Calculated properties

formula  space group  case  measured  functional  IP [eV]
Cd2HgF6 (100)  Immm  5.8 Å thick film  -  PBE+D3  6.7
MgZnO2 (110)  P4/mmm  8.6 Å thick film  -  GGA-PBE  4.6
SnPt2S2Te2Se2  -  sheet  -  GGA-PBEsol  5.6
B1 LiF (110)  -  9.9 Å thick film  LiF (Fm-3m): ionisation energy 12 eV (photoemission threshold, Eg + Ea)  r2SCAN meta-GGA  7.6
K3P (0001)  P6_3/mmc  20.3 Å thick film  -  GGA-PBE  2.1
WMoTe4  C2/m  free-standing 2D crystal, 2-layer-thick film  -  SCAN  4.8
4H-SnS2  P63mc  sheet, 3 layers  SnS2 (P-3m1): ionisation energy 6.44 eV (single crystal, 300 K, slight surface contamination, possible band bending, XPS)  PBE+D3(BJ)  6.7
In2NAs (11-20)  P3m1  7.7 Å thick film  -  PBE+D4  4.9
rutile HfO2 (001)  -  8.0 Å thick film  -  GGA-PBEsol  5.2
CdMgO2 (10-10)  R-3m  3.6 Å thick film  -  r2SCAN meta-GGA  4.9
wurtzite CdSe  P63mc  (11-20) surface, 6.5 Å film  CdSe (wurtzite, P63mc): ionisation energy 6.62 eV (photothreshold)  GGA-PBE  5.8
HPbOCl  C2/m  free-standing 2D crystal, layer count 1  -  rev-vdW-DF2  6.1